Computed values

| formula | symmetry | case | theory | remark | result |
|---|---|---|---|---|---|
| Si(100)-(2×1) slab fully Cl-capped at the dimers, one Cl per dimer atom | - | etch step (*Si)GeCl3 + HCl(g) → *SiH + GeCl4(g) (HCl breaking the last Ge-Si back bond; once the site has reacted with 2 Cl2; Ge in place of the reacting Si atom), surface area of 1.18 nm² per cell | HSE06-D3(BJ)//r2SCAN+rVV10 with a CCSD(T) cluster correction | not checked against measurements; includes the strain of a crowded layer | reactant adsorption energy before reaction (negative means binding) -0.21 eV; ΔE_rxn (separated reactants → separated products) -2.15 eV; energy of reaction from the isolated reactants to the adsorbed products, without desorption -2.49 eV; E_des of the gaseous product 0.34 eV |
| methylated amorphous SiO2 (a model of SiOCH), with 2.8 Si-CH3 and 1.4 OH per nm² | - | reaction O-[C3H9Si]* + Ta(NtBu)(NMe2)3 → O-Ta(NtBu)(NMe2)2* + [C3H9Si]NMe2 (Ta(NtBu)(NMe2)3 = (tert-butylimido)tris(dimethylamido)tantalum) at a full inhibitor layer of (dimethylamino)trimethylsilane (bound by SiMe3(NMe2) + H* → SiC3H9* + C2H7N; 0.7 per nm²), 1.45 nm² cell, gas at 10 Pa | transition-state theory on HSE06-D3(BJ)//r2SCAN+rVV10 | not checked against measurements; from a constrained structure, not a true saddle; one patch of a glass that a learned potential made; the slab may have a lower form; with estimated vibrations | log10 of the net rate per site in s⁻¹ at 150 °C, for this reaction in the absence of competing ones -15.4; log10 of the net rate per site in s⁻¹ at 250 °C, for this reaction in the absence of competing ones -13.1; log10 of the net rate per site in s⁻¹ at 350 °C, for this reaction in the absence of competing ones -11.5 |
| CuAl2 | I4/mcm | 0.2 at.% excess Al | RPBE + dilute-defect thermodynamics | the same calculation in r2SCAN missed its lab check on diffusion in compounds; a lower path may exist | apparent c-axis diffusion activation energy at 300 °C, Cu antisite–vacancy complex mechanism, formation plus migration 2.95 eV |
| adsorbate-free (111) surface of CoSi2 with Si/Co/Si as its top three atomic layers | - | In atom (bonded to 3 Cl, and to Co and Si of the surface) of intact adsorbed InCl3, surface concentration Γ = 0.91 nm⁻² | PBEsol ΔSCF on r2SCAN+rVV10 geometries | its lab check passed, but had no case like this; its calibration, in a metal, may not carry over; at best metastable, as a reacted form is lower | EB(In 3d5/2) (EF = 0, calibrated to one experimental line) 444.60 eV |
| 2H-molybdenum(IV) selenide | P6_3/mmc | Sn at the Mo position | HSE06 | - | (0/-1) acceptor level above the valence band 0.52 eV; (0/-1) acceptor level below the conduction band 0.90 eV; (-1/-2) double acceptor level above the valence band 1.01 eV; (-1/-2) double acceptor level below the conduction band 0.40 eV |
| amorphous InGaZnO_x (In/Ga/Zn molar ratio 1/3/6) | - | Ga atom (neighbours O at 1.82, 1.89 and 1.90 Å; H at 1.55 Å; nearest metal Zn at 2.90 Å; 1.55 Å from the defect) at an O vacancy holding one H (charge +1; as H on metal; the missing O was bonded to 2 Ga and 1 Zn; nearest metals Ga at 1.8 Å, Zn at 2.3 Å, Ga at 2.3 Å, Zn at 3.1 Å and Ga at 3.1 Å) | HSE06 ΔSCF on r2SCAN geometries | not checked against measurements; a learned potential made the glass; without the cell's charged background, about 0.2 eV higher per unit of positive charge | Ga 2p BE shift vs. mean Ga BE of the defect-free film -0.14 eV |
| RhCl(CO)2 + CH3CH(CH3)OH → Rh(CH3CH(CH3)O)(CO)2 + HCl (protonolysis, gas phase) | - | - | ωB97X-D3(BJ) | - | reacting Rh-Cl bond length in reactant 1 2.24 Å; Mayer bond order of the reacting Rh-Cl bond in the first reactant 0.84; first reactant's Hirshfeld charge on rhodium 0.27 e; internuclear distance of the reacting H–O bond in the second reactant 0.96 Å; H-O Mayer BO (reacting bond, reactant 2) 0.98 |
| gallium(III) nitride (GaN) | - | O at an interstitial site, Cs geometry, charge q = 0 | RPBE at r2SCAN's lattice | - | oxygen–nitrogen bond distance in the defect center 1.463 Å |